DFT results

With rVV10, we obtain for Bi4As2S3 (P-3m1) (remark: without LO-TO splitting) a highest zone-center phonon of 227 cm-1. With HSE06, we obtain for intermetallic TaPt3 (I4/mmm) a computed band gap of 0.00 eV. With HSE06, we obtain for NaCN (R3m) a computed smallest direct gap of 7.246 eV. Calculations on intermetallic Ag5Cu3 (P2/m) (-0.8% biaxial strain in the (001) plane) with HSE06 yield a density of states within about 0.2 eV of the Fermi level of 0.229 states/eV per atom. Calculations on FeCo3B4 (Pm) (-0.75% uniaxial strain along [010]) with PBEsol yield a volume of 7.5 Å³/atom. With SevenNet-l3i5 (machine-learned potential), we obtain for cesium niobium oxide (Cs3NbO4) (I-42m) a formation energy of -2.11 eV/atom. With r2SCAN, we obtain for CaCe2O4 (Fd-3m) a largest spin moment on one atom of 0.961 μB. With HSE06+D3, we obtain for beta-KrF2 (at 3 GPa) a change in volume of -15.34 %. With PBEsol, we obtain for calcium bismuth hafnium oxide (CaBi2HfO6) (R3) a volume of 14.6 Å³/atom. With HSE06+BSE, we obtain for potassium zirconium oxide (K2Zr2O5) (C2/m) (on the lattice of K2Ti2O5) a binding energy of the lowest direct exciton of 1.282 eV, an energy of the lowest bright exciton of 4.242 eV, a reflectance at 589 nm of 9.552 % and a refractive index at 589 nm of 1.895. Calculations on C2H18CdN2O12S2 (P-1) (at 1 GPa) with rVV10 (remark: doubtful: the cell isn't fully relaxed) yield a hole mass (harmonic mean over directions) of 3.961 m_e. With r2SCAN, we obtain for tetragonal CrB (I4_1/amd) a density of states within about 0.2 eV of the Fermi level of 0.494 states/eV per atom. Calculations on intermetallic Nb2Mn3Al (P4/mmm) with BLYP yield a density of states within about 0.2 eV of the Fermi level of 1.051 states/eV per atom, a spin polarisation near the Fermi level of -73.79 % and a largest spin moment on one atom of 1.072 μB. Calculations on Nb7Ni6 mu phase (at 20 GPa) with r2SCAN yield a change in volume of -7.732 %. Calculations on IrBO3 (R-3c) with PET-OMat-S (machine-learned potential) yield a bulk modulus of 229 GPa. With HSE06, we obtain for thallium potassium indium oxide (TlKIn2O2) (Cm) (at 6 GPa) a density of states within about 0.2 eV of the Fermi level of 0.054 states/eV per atom.